Computed values

Crystal & Space group & System & Method & Result \\
\hline
(001) Ni$_2$B surface & #62 & 9.3 Å film & DFT-r2SCAN & electronic density of states near the Fermi level (within about 0.2 eV) 0.545 states/eV per atom \\
(001) Zn$_2$YGe$_2$ surface & #63 & 7.9 Å film & r2SCAN+SOC & electronic density of states near the Fermi level (within about 0.2 eV) 0.382 states/eV per atom \\
Zr3Fe2Rh & - & (110) film, about 9 Å thick ({110} on the underlying cubic axes) & DFT-r2SCAN & electronic density of states near the Fermi level (within about 0.2 eV) 0.755 states/eV per atom; degree of spin polarisation around E$_F$ -29.83 %; max. atomic spin moment m$_s$ 2.432 Bohr magnetons \\
Ti$_2$WO$_6$ & - & thin (10$\bar{1}$0)-oriented layer, about 13 Å thick (on the ordered crystal's own axes), with Nb for the outermost Ti & DFT-HSE06 & electronic density of states near the Fermi level (within about 0.2 eV) 0.337 states/eV per atom \\